DFT results

Within DFT-PBEsol, Ta3In in Pm-3n, no. 223 (under 6 GPa pressure) is found to have a density of states within about 0.2 eV of the Fermi level of 1.433 states/eV per atom.
Within DFT-r2SCAN, Rh2AgGa3 in P4/mmm, no. 123 is found to have a density of states within about 0.2 eV of the Fermi level of 0.362 states/eV per atom, a Drude plasma energy (mean over directions) of 4.280 eV, a Drude plasma energy (in the basal plane) of 4.029 eV, a Drude plasma energy (along c) of 4.743 eV, a resistivity times mean free path, ρλ (mean over directions) of 16.56 10⁻¹⁶ Ω m² and a resistivity times mean free path, ρλ (in the basal plane) of 18.23 10⁻¹⁶ Ω m².
Zr2S3Te in P3m1 was studied in LAK, where its density of states within about 0.2 eV of the Fermi level equals 0.201 states/eV per atom.
TiV4W in F-43m, no. 216 ((001)-plane biaxial strain: -1%) was studied in DFT-r2SCAN, where its density of states within about 0.2 eV of the Fermi level equals 1.522 states/eV per atom, its energy relative to the unstrained cell equals 1.963 meV/atom and its mean in-plane stress, positive in tension equals -2.473 GPa.
Sc3Pd2Mg3Si in P-62m, no. 189 was studied in DFT (LDA) (remark: doubtful), where its density of states within about 0.2 eV of the Fermi level equals 0.654 states/eV per atom.
Within PBEsol+SOC, Fe5Pt in Cmmm, no. 65 is found to have a density of states within about 0.2 eV of the Fermi level of 0.684 states/eV per atom, a largest spin moment on one atom of 2.623 μB and a largest orbital moment on one atom, in size of 0.093 μB.
Within HISS, Mo2CoB2 in Immm, no. 71 ((001)-plane biaxial strain: +0.5%) is found to have a density of states within about 0.2 eV of the Fermi level of 0.381 states/eV per atom, an energy relative to the unstrained cell of 1.093 meV/atom and a mean in-plane stress, positive in tension of 3.598 GPa.
Y2LaGaN in P4/mmm was studied in OFR2, where its density of states within about 0.2 eV of the Fermi level equals 0.391 states/eV per atom.
Within r2SCAN+D3(BJ)-ATM, WPt2Cu in Pmmm, no. 47 (fixed WRh2Cu cell) is found to have a density of states within about 0.2 eV of the Fermi level of 0.712 states/eV per atom and a mean Fermi velocity of 4.116 10⁵ m/s.
HfMoGe4 in C2/m, no. 12 (fixed NbMoGe4 cell) was studied in r2SCAN+SOC, where its density of states within about 0.2 eV of the Fermi level equals 0.284 states/eV per atom.
Within DFT (LDA), Nb5Ga in P2/m (+1.5% uniaxial strain along [100], other dimensions held) is found to have a density of states within about 0.2 eV of the Fermi level of 0.886 states/eV per atom.
ZrRuZn in P-62m was studied in AM05, where its density of states within about 0.2 eV of the Fermi level equals 0.682 states/eV per atom.
Within DFT-HSE06, NbO-type WN (+2% (001) biaxial strain, out-of-plane dimension fixed) is found to have a density of states within about 0.2 eV of the Fermi level of 0.210 states/eV per atom, an energy relative to the unstrained cell of 27.28 meV/atom and a mean in-plane stress, positive in tension of 18.30 GPa.
NiCu3Ga2 in P-3m1 was studied in MS2, where its density of states within about 0.2 eV of the Fermi level equals 0.518 states/eV per atom.
Within DFT (LDA), TiNbMoCo in F-43m, no. 216 is found to have a density of states within about 0.2 eV of the Fermi level of 0.677 states/eV per atom and a largest spin moment on one atom of 0.000 μB.
Within DFT-r2SCAN, ZrNi2Al in P6_3/mmc, no. 194 is found to have a density of states within about 0.2 eV of the Fermi level of 0.668 states/eV per atom.
VAgSi2 in P4/mmm was studied in DFT-r2SCAN, where its density of states within about 0.2 eV of the Fermi level equals 0.447 states/eV per atom, its Drude plasma energy (mean over directions) equals 3.538 eV, its Drude plasma energy (in the basal plane) equals 3.895 eV, its Drude plasma energy (along c) equals 2.686 eV, its resistivity times mean free path, ρλ (mean over directions) equals 18.47 10⁻¹⁶ Ω m² and its resistivity times mean free path, ρλ (in the basal plane) equals 14.92 10⁻¹⁶ Ω m².
TaNb5 in C2/m, no. 12 was studied in LAK, where its density of states within about 0.2 eV of the Fermi level equals 1.327 states/eV per atom.
Within DFT-PBEsol, Ag2GeTe3 in Imm2, no. 44 is found to have a density of states within about 0.2 eV of the Fermi level of 0.208 states/eV per atom, a shear modulus (Hill average) of 13.66 GPa, a Young's modulus (Hill average) of 37.48 GPa, a Poisson's ratio (Hill average) of 0.372, a longitudinal speed of sound in a polycrystal of 3.305 km/s and a transverse speed of sound in a polycrystal of 1.493 km/s.
Within DFT (LDA), Zr2ZnGa in P4/mmm (on the lattice of Zr2ZnAl) is found to have a density of states within about 0.2 eV of the Fermi level of 0.779 states/eV per atom and a mean Fermi velocity of 3.427 10⁵ m/s.
TaGeSb in P4/nmm, no. 129 was studied in HISS, where its density of states within about 0.2 eV of the Fermi level equals 0.194 states/eV per atom.
Pt2Ge in I4/mmm (on the lattice of Pt2Si) was studied in DFT-PBEsol, where its density of states within about 0.2 eV of the Fermi level equals 0.251 states/eV per atom, its mean Fermi velocity equals 10.35 10⁵ m/s, its Drude plasma energy (mean over directions) equals 7.085 eV, its Drude plasma energy (in the basal plane) equals 5.871 eV, its Drude plasma energy (along c) equals 9.036 eV and its resistivity times mean free path, ρλ (mean over directions) equals 11.09 10⁻¹⁶ Ω m².
Within DFT-r2SCAN, Sc3Bi2 in R-3m, no. 166 is found to have a density of states within about 0.2 eV of the Fermi level of 1.036 states/eV per atom.
HfMoCo4 in F-43m, no. 216 was studied in optB88-vdW, where its density of states within about 0.2 eV of the Fermi level equals 1.694 states/eV per atom.
Within DFT-r2SCAN, Ca2Ag3 in P-3m1 is found to have a density of states within about 0.2 eV of the Fermi level of 0.489 states/eV per atom, a Drude plasma energy (mean over directions) of 4.660 eV, a Drude plasma energy (in the basal plane) of 4.722 eV, a Drude plasma energy (along c) of 4.533 eV, a resistivity times mean free path, ρλ (mean over directions) of 16.04 10⁻¹⁶ Ω m² and a resistivity times mean free path, ρλ (in the basal plane) of 16.23 10⁻¹⁶ Ω m².
TiVRu2Si4 in P4/mmm was studied in optB86b-vdW, where its density of states within about 0.2 eV of the Fermi level equals 0.598 states/eV per atom.
Within DFT-PBEsol, Zr4GaN2S in P-6m2, no. 187 is found to have a density of states within about 0.2 eV of the Fermi level of 0.385 states/eV per atom, a shear modulus (Hill average) of 92.25 GPa, a Young's modulus (Hill average) of 234.1 GPa, an elastic constant C11 of 267.4 GPa, an elastic constant C12 of 121.1 GPa and an elastic constant C13 of 116.2 GPa.
Within DFT-PBEsol, TaHfV2N4 in Pmm2, no. 25 is found to have a density of states within about 0.2 eV of the Fermi level of 0.530 states/eV per atom, a shear modulus (Hill average) of 210.0 GPa, a Young's modulus (Hill average) of 516.0 GPa, a Poisson's ratio (Hill average) of 0.229, a longitudinal speed of sound in a polycrystal of 7.403 km/s and a transverse speed of sound in a polycrystal of 4.389 km/s.
BaPtBiO6 in P312 (-1% uniaxial strain along [11-20]) was studied in v2-sregTM, where its density of states within about 0.2 eV of the Fermi level equals 0.874 states/eV per atom.
Sn2TaSe4Te2 in C2/m, no. 12 ((001)-plane biaxial strain: +0.5%) was studied in MS-B86bl, where its density of states within about 0.2 eV of the Fermi level equals 0.473 states/eV per atom.
Lu4PAsBi2 in P2/m was studied in DFT-PBEsol, where its density of states within about 0.2 eV of the Fermi level equals 0.233 states/eV per atom, its shear modulus (Hill average) equals 43.83 GPa, its Young's modulus (Hill average) equals 110.1 GPa, its Poisson's ratio (Hill average) equals 0.256, its longitudinal speed of sound in a polycrystal equals 3.603 km/s and its transverse speed of sound in a polycrystal equals 2.062 km/s.
Within AM05, Sc2ZnAl in Pmma, no. 51 is found to have a density of states within about 0.2 eV of the Fermi level of 0.698 states/eV per atom.